{"formula": "indium aluminum oxide InAlO3", "sg": "No. 155", "case": "+1% equibiaxial strain in (10-10)", "xc": "rSCAN", "calculated E_g^dir [eV]": 3.460}
{"formula": "ordered In0.5Al0.5N", "sg": "No. 156", "case": "+1% equibiaxial strain in (0001)", "xc": "GW (G0W0@PBEsol)", "calculated E_g^dir [eV]": 1.954, "experimental value": "In0.5Al0.5N (alloy, wurtzite, P63mc): optical gap = 2.56 eV (film, sputtered on sapphire, degenerate n-type 10^20-10^21 cm-3, Burstein-Moss shifted)"}
{"formula": "titanium dioxide", "sg": "No. 29", "case": "using the HfO2 cell parameters", "xc": "hybrid DFT (HSE06)", "calculated E_g^dir [eV]": 3.462, "experimental value": "unstrained TiO2 (anatase, I41/amd): smallest direct gap = 3.5 eV"}
{"formula": "CdZn3S3Se", "sg": "No. 156", "case": "+3% equibiaxial strain in (0001)", "xc": "vdW-DF", "calculated E_g^dir [eV]": 1.171}
{"formula": "Li2TaNbO6", "sg": "R-3", "xc": "hybrid DFT (HSE06)", "calculated E_g^dir [eV]": 4.447}
{"formula": "cadmoselite (cadmium selenide)", "case": "+0.5% uniaxial strain parallel to [0001]", "xc": "DFT (LDA)", "calculated E_g^dir [eV]": 0.448, "experimental value": "unstrained CdSe (α, P63mc): band gap = 1.74 eV (298 K)"}
{"formula": "KO4Br", "sg": "I41/a", "xc": "HSE06@PBE", "calculated E_g^dir [eV]": 5.194}
{"formula": "ordered ZnS0.5Se0.5", "sg": "No. 115", "case": "-1.2% uniaxial strain parallel to [001]", "xc": "PBE0@PBE", "calculated E_g^dir [eV]": 3.292}
{"formula": "Al3P2As", "sg": "No. 156", "case": "+0.8% equibiaxial strain in (0001)", "xc": "GW (G0W0@PBE)", "calculated E_g^dir [eV]": 2.924}
{"formula": "cesium chloride", "sg": "No. 194", "xc": "GW (G0W0@PBE)", "calculated E_g^dir [eV]": 7.192, "experimental value": "CsCl (Pm-3m): band gap = 8.1 eV"}
{"formula": "WCl6", "sg": "Im-3m", "case": "-0.5% biaxial strain in the (001) plane", "xc": "rev-vdW-DF2", "calculated E_g^dir [eV]": 1.965}
{"formula": "Cd4SSe2Te", "sg": "No. 25", "xc": "mBJ", "calculated E_g^dir [eV]": 1.741}
{"formula": "PbAl2TiO6", "sg": "I-42m", "xc": "PBE0", "calculated E_g^dir [eV]": 2.847}
{"formula": "cubic LaAlO3", "sg": "Pm-3m", "case": "+2% biaxial strain in the (111) plane, other dimensions held", "xc": "GW (G0W0@PBE)", "calculated E_g^dir [eV]": 4.803, "experimental value": "unstrained LaAlO3 (perovskite, R-3c): band gap = 5.6 eV"}
{"formula": "TiGe2O6", "sg": "C222", "xc": "hybrid DFT (HSE06)", "calculated E_g^dir [eV]": 6.003}
{"formula": "4H-silicon carbide", "sg": "No. 186", "case": "uniaxially strained by -2.4% along [0001], zero transverse strain", "xc": "GFN1-xTB (tight binding)", "calculated E_g^dir [eV]": 3.170, "experimental value": "unstrained SiC (cubic, F-43m): smallest direct gap = 6.0 eV (300 K)"}